Simulation summary

Ag4Ga (I4/m) by r²SCAN -> small-sphere absorption in water over the 400–700 nm range 21 μm²/μm³, small-sphere absorption in water over the 700–1350 nm range 1.6 μm²/μm³
Br6 Cd1 K4 (R-3c) by r2SCAN+rVV10 -> rigidity modulus 10.1 GPa, Young's modulus of elasticity 25.6 GPa, Poisson's coefficient ν 0.27, D_calc 3.50 g/cm^3, bulk modulus 18.3 GPa, AU 0.11
Mn2VCl6 (C2/m) by r2SCAN+U+rVV10 -> E_f -1.6 eV/atom
C16H38Cl2CuN6O8 (P-1) by r2SCAN+rVV10 -> mean atoms-in-molecules (AIM) basin volume for N 10.4 Å^3, mean atoms-in-molecules (AIM) basin volume for H 6.2 Å^3, mean atoms-in-molecules (AIM) basin volume for Cu 10.4 Å^3, mean atoms-in-molecules (AIM) basin volume for C 7.9 Å^3, mean atoms-in-molecules (AIM) basin volume for O 16.1 Å^3, mean atoms-in-molecules (AIM) basin volume for Cl 5.4 Å^3